ScRuSn (P6̄2m) by r²SCAN => magnetic moment per atom 0.00 μB/atom
Pt₇InSi₂ (I4/mmm) by r²SCAN => magnetic moment per atom 0.00 μB/atom
Hf₃O₃N₂ (Cmcm) by HSE06 => magnetic moment per atom 0.00 μB/atom
Cs2K2OBr2 (I4/mmm) by r²SCAN+rVV10 => magnetic moment per atom 0.00 μB/atom